Calculations on Ru7Co (Fm-3m) (+0.8% biaxial strain in the (001) plane) with DFT (LDA) yield a volume of 13 Å3/atom. Calculations on Al1 As1 Ga2 Se3 (Cm, #8) with PET-MAD-S 1.6 (machine-learned potential) yield a G_VRH of 26.87 GPa, an E_Hill of 66.26 GPa, an isotropic Poisson ratio (VRH) of 0.233, a polycrystalline longitudinal elastic wave velocity v_l of 4.094 km s⁻¹, a shear sound speed (polycrystalline) of 2.416 km s⁻¹ and a Debye temperature from elastic constants of 273.9 K. Calculations on Al1 Mo2 Ni3 (P4/mmm, #123) with WC yield a calculated band gap E_g of 0.0 eV. With PET-OMat-S (machine-learned potential), we obtain for Cd3 Se1 Te2 (P-3m1, #164) a lowest q = 0 optical phonon frequency ν_opt (minus sign if imaginary) of -33.70 cm⁻¹. Calculations on TaRh (P4/mmm) with PBEsol+SOC yield a density of states within about 0.2 eV of the Fermi energy of 0.734 states/eV per atom. Calculations on Na3Nb2S11 (C2/c) with DFT-PBEsol yield a formation energy from the elements of -0.8 eV per atom. With PET-MAD-S 1.6 (machine-learned potential), we obtain for Hg3Mg3SSe5 (P3m1) a formation energy from the elements of -0.9 eV per atom. Calculations on Hf3 S1 Se3 Te2 (Cm, #8) (-2.25% uniaxial strain along [010]) with rev-vdW-DF2 yield a density of states within about 0.2 eV of the Fermi energy of 0.165 states/eV per atom, a strain energy of 3.619 meV/atom and a uniaxial stress (+ tensile, − compressive) of -1.879 GPa.